DFT results

According to MS-B86bl, Cu₄HfZn (F4̄3m) has a ΔH_f of -0.18 eV per atom.
At the r²SCAN+D3(BJ)-ATM+SOC level, ZrIrCu (Cmcm) (at 10 GPa) shows a DOS near E_F (about ±0.2 eV) of 0.525 states/eV per atom.
According to GGA-PBEsol, Mg₃S₄Sn (P4/mmm) has a ΔH_f of -1.15 eV per atom.
At the HSEsol level, Pd2CuSn4 (R-3m) shows a DOS near E_F (about ±0.2 eV) of 0.283 states/eV per atom.
At the HSE level, As₂Fr₄Zn (R3̄m) shows a calculated lowest direct band-gap energy E_dir of 1.073 eV.
According to EV93, Hf₂SSe₅V (P3m1) has a net spin moment of 0.12 μB/atom.
At the GW (G0W0@PBE) level, In₂O₆TiZn (R3) shows a calculated VBM–CBM gap of 3.60 eV.
At the GGA-PBEsol level, BaS₄Tl₂ (Cccm) shows an electron effective mass m* of 0.46 m0.
At the LDA level, LiRhSSe (R3m) shows a calculated VBM–CBM gap of 0.55 eV.
According to rVV10, Re₃S₃SeTe₂ (Cm) has a net spin moment of 0.11 μB/atom.
At the GGA-PBEsol level, NiPdSc₂ (P4/mmm) (remark: doubtful; without LO-TO splitting) shows a highest phonon wavenumber at q = 0 (without LO–TO splitting) of 259 cm⁻¹.
At the r²SCAN level, CuHfInPd (F4̄3m) (+4.5% biaxial strain in the (110) plane, other dimensions held) shows a DOS near E_F (about ±0.2 eV) of 0.408 states/eV per atom, a ⟨v_F⟩ of 5.266 10⁵ m/s, a strain energy of 61.34 meV/atom and a direction-averaged in-plane stress σ_ip (positive for tension) of 11.57 GPa.
According to GGA-PBEsol, Sc2In3N5 (Imm2) (remark: doubtful) has a one-third of the trace of the high-frequency dielectric tensor of 7.339, a κ_l,avg (300 K) of 34.32 W/(m·K), an average lattice thermal conductivity of the isotopically pure crystal at 300 K of 34.45 W/(m·K) and an orientationally averaged refractive index in the long-wavelength limit of 2.709.
At the rev-vdW-DF2 level, N₃ScW (Pm) shows an electron effective mass m* of 0.28 m0.
According to RPA@r²SCAN, Sc3As2 (R-3m) has a ΔH_f of -1.06 eV per atom.
At the MACE-MPA-0 (machine-learned potential) level, AgBi₃O₆ (P2/m) shows a lowest ω_opt(Γ) (< 0 if imaginary) of 50.24 cm⁻¹.